DFT results

amorphous Zn69Mg25Sn6 oxide was studied in r2SCAN (remark: a learned potential made the glass), where its static dielectric constant equals 11.3. (Al2O3)0.449(SrO)0.551 glass was studied in r2SCAN (remark: a learned potential made the glass), where its static dielectric constant equals 9.64. Within r2SCAN, amorphous Al42B42Si16 oxide (remark: a learned potential made the glass) is found to have a static dielectric constant of 5.37. Hf0.89Al0.11O0.912N0.688 glass was studied in r2SCAN (remark: a learned potential made the glass), where its static dielectric constant equals 21.4.